We ran r2SCAN+rVV10//rev-vdW-DF2 on the reaction Ir(EtCp)(cod)* → Ir(EtCp)* + cod* on Ir(211) precovered with 1.1 (EtCp) per nm² (1.82 nm² cell, cod: 1,5-cyclooctadiene) (remark: the same calculation in rev-vdW-DF2 missed its lab check on clean surfaces' barriers; the layer rearranges into a higher form than its reference, and a lower one may exist; close to its periodic image, so may depend on the cell's size; the search may have missed a lower arrangement of the layer; only an estimate, as no saddle converged) and found that its Ea,app (from the gas-phase reactant) is -3.37 eV.

When the reaction Ru(CH3)Cp(CO)2* → Ru(CH2)Cp(CO)2* + H* on Ru(0001) precovered with 10.1 O per nm² (1.59 nm² of surface per periodic cell) is calculated with optB88-vdW//rev-vdW-DF2 (remark: the same calculation in rev-vdW-DF2 missed its lab check on clean surfaces' barriers; any barrier to entering the layer is left out), the Ea,app (from the gas-phase reactant) is 0.17 eV.

We ran optB88-vdW//rev-vdW-DF2 on the reaction SiH2F2* → SiH2F* + F* on Rh(100) (remark: the same calculation in rev-vdW-DF2 missed its lab check; the path may rise further; it probably has a faster way to split; only an estimate, as no saddle converged; a reactant or product has no intact minimum; further bonds break past the saddle) and found that its Ea,app (from the gas-phase reactant) is -0.28 eV.

When the reaction Mo(CO)6* → Mo(CO)5* + CO* on Mo(321) precovered with 10.8 O per nm² (1.67 nm² cell) is calculated with rev-vdW-DF2 (remark: this method missed its lab check on clean surfaces' barriers; the layer rearranges into a higher form than its reference, and a lower one may exist; any barrier to entering the layer is left out), the Ea,app (from the gas-phase reactant) is -0.29 eV.

When the reaction Ti(N(CH3)2)2Cl2* → Ti(N(CH3)2)2Cl* + Cl* on Si-terminated C54-TiSi2(111) precovered with 13.9 H per nm² (1.36 nm² cell) is calculated with optB88-vdW//rev-vdW-DF2 (remark: the same calculation in rev-vdW-DF2 missed its lab check on clean surfaces' barriers; the surface itself rearranges; may include a further rebuilding of the surface; any barrier to entering the layer is left out), the Ea,app (from the gas-phase reactant) is 0.11 eV.